## strontium tungsten oxide Sr2WO4 [I4/mmm]
PET-OMat-S (machine-learned potential) results
elastic stiffness c44: 51.46 GPa
isotropic Poisson ratio (VRH): 0.343
longitudinal wave speed cL in a polycrystal: 5.106 km s⁻¹
vt (polycrystal): 2.498 km s⁻¹
Debye temperature (elastic): 337.0 K

## Hf3ZrO8 [P1]
PBE results
theoretical E_gap: 4.2 eV

## indium copper oxide InCu7O4 [P2/m], +3% biaxial strain in the (100) plane, other dimensions held
PBE results
theoretical E_gap: 0.4 eV

## SnSi2CGe2 [P3m1]
LDA results
electronic density of states near the Fermi level (within about 0.2 eV): 0.272 states/eV per atom

## Rh (rhodium) [P63/mmc]
MACE-MPA-0 (machine-learned potential) results
remark: without LO-TO splitting
highest phonon wavenumber at q = 0 (without LO–TO splitting): 226 cm⁻¹

## Na-Ga compound NaGa4 [I4/mmm], +1% uniaxial strain along [001]
PET-OMat-S (machine-learned potential) results
strain-induced change in total energy: 0.476 meV/atom
uniaxial stress (+ tensile, − compressive): 0.755 GPa

## Ba2TiRuO6 [Fm-3m]
PBE results
a-axis length: 8.047 angstrom
mass density: 6.624 g/cm³
mean distance to the closest neighbouring atom: 2.172 angstrom
minimum distance from Ba to its nearest neighbors: 2.845 angstrom
maximum first-shell Ba–neighbour separation r_max: 2.845 angstrom

## GaAlNAs [R3m], -0.75% biaxial strain in the (0001) plane
r2SCAN results
lattice strain Δd/d0 of the (0001) planes: 0.357 %

## In-Ga compound InGa [C2/m]
PBE results
theoretical E_gap: 0.0 eV

## tantalum niobium nitride TaNbN2 [Pmm2]
PBE results
a-axis length: 2.891 angstrom
length of lattice vector b: 2.957 angstrom
lattice constant c: 15.36 angstrom
mass density: 11.46 g/cm³
mean distance to the closest neighbouring atom: 2.232 angstrom
minimum distance from Ta to its nearest neighbors: 2.218 angstrom

## indium gallium aluminum oxide InGaAl2O6 [Cm], -3% biaxial strain in the (010) plane
SevenNet-0 (machine-learned potential) results
volume: 11 Å³/atom

## Li2CaSiO4 (lithium calcium silicate) [I-42m], at 5 GPa
SCAN results
average electron effective mass: 0.51 m_e